First-principles data

rev-vdW-DF2 + harmonic transition-state theory gives outward phosphorus transport at the (100)-oriented copper surface (1.7 P atoms/nm², from its most stable site 2.15 to 4.3 Å deep to that on the surface) (remark: not checked against measurements; the saddle leads to a state with a displaced host atom) a log10 of the rate constant in s⁻¹ (200 °C) of 10.7, a log10 of the rate constant in s⁻¹ (300 °C) of 11.1 and a log10 of the rate constant in s⁻¹ (400 °C) of 11.3.
transition-state theory on r2SCAN+rVV10 gives the reaction Zn-O + NH3 → Zn-NH2 + H-O of one molecule with one Zn-O bond in a-ZnSnO3 (at one 2.01 Å bond picked for a low transition state, with the attacked Zn bonded to 4 O, and the leaving O to 2 Sn and 1 Zn at angles of 98° and 132° to the bond) (remark: not checked against measurements; a learned potential made the glass; other bonds change too; may be several orders of magnitude too high; the search is unsure in glasses with a metal; rough, as the saddle's unstable mode wasn't resolved; a higher saddle may lie on the way; no tunnelling or back reaction) a log10 of the rate constant in s⁻¹ (once the molecule is beside the bond, 25 °C) of 3.9.
rev-vdW-DF2 + harmonic transition-state theory predicts that outdiffusion of atomic boron at the silicon/titanium-terminated Ti5Si3(0001) surface (2.1 B atoms/nm², from its most stable site 2.15 to 4.3 Å deep to that up to 2.15 Å deep) (remark: not checked against measurements) has a log10 of the rate constant in s⁻¹ (200 °C) of -20.1, a log10 of the rate constant in s⁻¹ (300 °C) of -14.3 and a log10 of the rate constant in s⁻¹ (400 °C) of -10.2.
transition-state theory on r2SCAN+rVV10 predicts that the reaction Zn-O + H2 → Zn-H + H-O of one molecule with one Zn-O bond in a-Zn2SiO4 (at one 1.87 Å bond picked as typical, with the attacked Zn bonded to 4 O, and the leaving O to 1 Si and 2 Zn at angles of 111° and 127° to the bond) (remark: not checked against measurements; a learned potential made the glass; the search is unsure in glasses with a metal; reducing the cations instead may be far more favourable; no tunnelling or back reaction) has a log10 of the rate constant in s⁻¹ (once the molecule is beside the bond, 400 °C) of -0.3, a log10 of the rate per bond in s⁻¹ (in equilibrium with the gas at 1 bar, 400 °C) of -5.8, a log10 of the rate constant in s⁻¹ (once the molecule is beside the bond, 900 °C) of 4.9 and a log10 of the rate per bond in s⁻¹ (in equilibrium with the gas at 1 bar, 900 °C) of -0.6.
r2SCAN+rVV10 + harmonic transition-state theory on rescaled rev-vdW-DF2 geometries and vibrations gives N penetration into CoSi(100) (Co/Si termination) (the most weakly bound atom of an adsorbed layer of 5.1 N atoms/nm² (4 per cell), with the others left on the surface, from its most stable site up to 2.15 Å deep to that 2.15 to 4.3 Å deep) (remark: not checked against measurements; the slab may have a lower magnetic state; magnetic, but relaxed without spin; the saddle leads to a state with another adatom moved) a log10 of the rate constant in s⁻¹ (200 °C) of -15.7, a log10 of the rate constant in s⁻¹ (300 °C) of -10.7 and a log10 of the rate constant in s⁻¹ (400 °C) of -7.1.
transition-state theory on r2SCAN+rVV10 gives the reaction Mg-O + NH3 → Mg-NH2 + H-O of one molecule with one Mg-O bond in amorphous MgSiO3 (at one 1.96 Å bond picked as typical, with the attacked Mg bonded to 4 O, and the leaving O to 1 Si and 3 Mg at angles of 90°, 95° and 156° to the bond) (remark: not checked against measurements; a learned potential made the glass; other bonds change too; the search is unsure in glasses with a metal; the attacked bond doesn't fully break; no tunnelling or back reaction) a log10 of the rate constant in s⁻¹ (once the molecule is beside the bond, 400 °C) of 3.8, a log10 of the rate per bond in s⁻¹ (in equilibrium with the gas at 1 bar, 400 °C) of -11.2, a log10 of the rate constant in s⁻¹ (once the molecule is beside the bond, 900 °C) of 8.1 and a log10 of the rate per bond in s⁻¹ (in equilibrium with the gas at 1 bar, 900 °C) of -4.1.
rev-vdW-DF2 + harmonic transition-state theory gives inward migration of N at the (0001) surface of ferromagnetic Co (the most weakly bound atom of an adsorbed layer of 4.2 N atoms/nm² (2 per cell), with the others left on the surface, from its most stable site on the surface to that up to 2.15 Å deep) (remark: not checked against measurements; a lower route may have been missed) a log10 of the rate constant in s⁻¹ (200 °C) of -2.9, a log10 of the rate constant in s⁻¹ (300 °C) of -0.1 and a log10 of the rate constant in s⁻¹ (400 °C) of 1.8.
transition-state theory on r2SCAN+rVV10 gives the reaction Si-O + HBr → Si-Br + H-O of one molecule with one Si-O bond in H-free amorphous silicon oxycarbide with 9 at.% C (Si42C10O64 model) (at one 1.67 Å bond picked as typical, with the attacked Si bonded to 3 O and 1 C, and the leaving O to 2 Si at an angle of 131° to the bond) (remark: not checked against measurements; the glass is a bond-switching model; may be several orders of magnitude too high; no tunnelling or back reaction) a log10 of the rate constant in s⁻¹ (once the molecule is beside the bond, 25 °C) of -32.3 and a log10 of the rate per bond in s⁻¹ (in equilibrium with the gas at 1 bar, 25 °C) of -32.3.